[detailed balance with unit sticking on r2SCAN+rVV10//rev-vdW-DF2] Al(C2H5)I2 on Al-terminated γ-TiAl(110) (remark: the same calculation in rev-vdW-DF2 missed its lab check on binding energies; some starts fell apart, so it may be short-lived; the slab's lower magnetic state isn't used): log10 k_des(200 °C) in s⁻¹ = -3.6, log10 k_des(300 °C) in s⁻¹ = 0.1, log10 k_des(400 °C) in s⁻¹ = 2.6
[rev-vdW-DF2] bond cleavage in AlH(CH3)2* yielding AlH(CH3)* and CH3* on the Al-terminated θ-CuAl2(001) facet with a pre-existing Cu adlayer of 21.9 atoms per nm², 1.46 nm² cell (remark: this method missed its lab check on clean surfaces' barriers; the surface itself rearranges; the layer rearranges into a lower form than its reference; it may split as it lands; the layer has a lower arrangement that the search missed; counts from the reactant's rearranged layer; the top may be too high, as its layer is in a higher form than the reactant's; the layer is metastable): Ea from the adsorbed reactant = 0.58 eV
[DFT-r2SCAN] InGaZnO4 (R3m) with Mg on 6.25% of the Zn sites (7.7×10²⁰ cm⁻³), crystal with Ga and Zn in separate layers, periodic array of neutral dopants, at the undoped r2SCAN lattice, site symmetry 3m (remark: not checked against measurements): average distance from Mg to its nearest neighbors = 1.988 angstrom, shortest Mg nearest-neighbor distance = 1.986 angstrom, longest Mg nearest-neighbor bond length = 1.995 angstrom, displacement Δr of Mg relative to the host lattice site = 0.08 angstrom, average nearest-neighbor distance of the replaced atom in the undoped crystal = 1.987 angstrom
[rev-vdW-DF2] decomposition of CH3CH2OH* to CH3CHOH* + H* on the (0001) surface of ruthenium precovered with ethylbenzene at 1.3 molecules per square nanometer, 1.59 nm² cell, PhEt: ethylbenzene: d(C–H) at the transition state for the bond being cleaved = 1.49 angstrom, abs(ν_imag) at the TS, rigid slab = 907 1/cm, net Bader charge of the adsorbate at the transition state = -0.18 e, ΔZPE‡ (forward) = -0.17 eV